DFT results

| crystal | space group | case | functional | remark | result |
|---|---|---|---|---|---|
| BaCaY$_{4}$O$_{8}$ | No. 216 | - | r2SCAN meta-GGA | - | volume 16.7 Å3/atom |
| Ti$_{2}$Sb$_{2}$TeSe | No. 44 | - | WC | - | average DOS within approximately ±0.4 eV of the Fermi level 0.339 states/eV per atom |
| MoMnFeAl | No. 99 | Ti on the Mn site, substituted fraction x = 1/8 | vdW-DF-cx | doubtful: it includes the strain energy of another functional's geometry | substitution energy 0.99 eV |
| CaAg$_{2}$Zn$_{2}$ | No. 139 | neutral Ag vacancy, relative to the pure elements, supercell of 25 atoms | r2SCAN+D3(BJ)-ATM | - | formation enthalpy 0.94 eV |
| Hf$_{2}$CoAu | No. 11 | - | HSE06 hybrid DFT | - | average DOS within approximately ±0.2 eV of the Fermi level 0.446 states/eV per atom |
| Mg$_{2}$Si (10$\bar{1}$0) surface | No. 189 | film thickness 18.2 Å | PET-MAD-S 1.6 (machine-learned potential) | - | E$_{surf}$ 0.93 J m-2 |
| Ga$_{3}$AlPAs$_{3}$ | No. 156 | - | PBEsol+D3 | - | theoretical max. energy gap near E$_{F}$ 0.940 eV; theoretical energy separation between the highest filled and lowest empty states 0.940 eV |
| Mg4ZnSe5 | R3m | (11-20) surface, 4.1 Å film | HLE17 | - | electron affinity 3.82 eV |
| LaY$_{2}$Ni$_{4}$Zn$_{2}$ (010) surface | No. 12 | film thickness 6.2 Å | r2SCAN meta-GGA | - | E$_{surf}$ 1.41 J m-2 |
| CoAl (11$\bar{2}$0) surface | No. 156 | film thickness 5.3 Å | HSE03 | doubtful | average DOS within approximately ±0.2 eV of the Fermi level 0.278 states/eV per atom; electron spin polarization in an energy window around E$_{F}$ 13.90 % |
| Y$_{2}$BiO$_{2}$ | No. 139 | In on the Bi site, 20% In doping | GGA-PBEsol | - | average DOS within approximately ±0.4 eV of the Fermi level 0.233 states/eV per atom |
| Y3Si4 | Cmcm | - | GGA-PBEsol | - | lattice parameter along the a axis 3.935 angstrom; unit-cell edge length b 10.42 angstrom; lattice constant c 13.53 angstrom |
| Y$_{2}$GaAu | No. 38 | - | DFT-LDA | - | volume 22.3 Å3/atom |
| Ti$_{2}$Ru$_{3}$Sb$_{2}$ | No. 160 | Bi on the Sb site (11-fold site), substituted fraction x = 1/14 | GGA-PBEsol | - | substitution energy 1.06 eV |
| LaVN2 | P3121 | (10-10) surface, 16.0 Å film | r2SCAN meta-GGA | - | total magnetic moment per atom 0.24 μB per atom |
| V4GaGeC2 | P-6m2 | - | HSE06 hybrid DFT | doubtful: it includes the strain energy of another functional's geometry | ΔE$_{f}$ -0.62 eV atom⁻¹ |
| SrLa2Ag2Al7 | C2/m | In substituting for Ag, 1 in 6 | SG4 | doubtful: it includes the strain energy of another functional's geometry | substitution energy 0.28 eV |
| Al$_{3}$P$_{2}$Sb | No. 44 | neutral P vacancy, relative to the pure elements, supercell of 54 atoms | r2SCAN meta-GGA | doubtful | formation enthalpy 4.40 eV |
| Ga$_{8}$TeSe$_{3}$S$_{4}$ | No. 6 | neutral antisite Te on the Se sublattice (site 2 of 3), cell size N$_{atoms}$ = 32 | r2SCAN+D4 | - | theoretical max. energy gap near E$_{F}$ 1.398 eV; theoretical energy separation between the highest filled and lowest empty states 1.398 eV |
| LiLa$_{3}$Ti$_{4}$O$_{12}$ | No. 8 | neutral O vacancy (site 8 of 8), cell size N$_{atoms}$ = 40 | r2SCAN meta-GGA | - | average DOS within approximately ±0.4 eV of the Fermi level 0.374 states/eV per atom |
| Ca$_{2}$IrAuIn$_{4}$ | No. 6 | - | HSE06 hybrid DFT | - | theoretical band-gap energy 0.00 eV |
| La$_{5}$Pd$_{2}$Au | No. 140 | neutral Pd vacancy, relative to the pure elements, supercell of 32 atoms | r2SCAN meta-GGA | - | formation enthalpy 2.22 eV |
| Ca$_{2}$WO$_{5}$ (001) surface | No. 5 | film thickness 10.7 Å | HSE06 hybrid DFT | - | theoretical direct band gap 5.284 eV |
| MgCdS$_{2}$ (010) surface | No. 26 | film thickness 14.1 Å | HSE06 hybrid DFT | - | theoretical band-gap energy 3.29 eV |
| WAlO$_{4}$ | No. 12 | Hf on the Al site, substituted fraction x = 1/6 | r2SCAN+rVV10 | doubtful: the cell's symmetry or starting geometry may have kept it from a lower structure | substitution energy 0.41 eV |
| HfZrTi$_{2}$S$_{8}$ | - | Sb on the Ti site in a sheet, substituted fraction x = 1/6 | r2SCAN meta-GGA | - | WF 6.10 eV |
| Sn$_{4}$HgSe$_{5}$ | No. 12 | - | GGA-PBEsol | - | ΔE$_{f}$ -0.37 eV atom⁻¹ |
| Ru$_{3}$Rh (100) surface | No. 44 | film thickness 8.1 Å | optB88-vdW | doubtful: it includes the strain energy of another functional's geometry | E$_{surf}$ 3.42 J m-2 |
| HfZrTa$_{2}$Ge$_{2}$ | No. 107 | vanadium on the Ta site, substituted fraction x = 1/10 | rev-vdW-DF2 | - | average DOS within approximately ±0.4 eV of the Fermi level 0.505 states/eV per atom |
| HfZr$_{2}$TiN$_{4}$ (11$\bar{2}$0) surface | No. 156 | film thickness 6.2 Å | r2SCAN meta-GGA | - | E$_{surf}$ 2.49 J m-2 |
| ScAgCr$_{2}$O$_{8}$ | No. 119 | neutral O vacancy (3-fold site), cell size N$_{atoms}$ = 36 | RS-DDH | doubtful | theoretical max. energy gap near E$_{F}$ 1.149 eV |
| LiH$_{4}$AsCO$_{3}$ | No. 14 | - | GGA-PBEsol | - | electron effective mass m* 0.56 m0 |